cubic Ni<sub>4</sub>PSi<sub>7</sub> in P-43m, H in an interstitial position; DFT (r2SCAN); E<sub>b</sub> of one added H atom -1.26 eV; volume change on inserting one H atom 4.3 Å^3; change in total magnetic moment of the cell on adding one H atom 0.00 μ_B